Formula  Symmetry  Functional  Bulk modulus B [GPa]
orthorhombic AuLiS  Cmcm, #63  PBEsol  29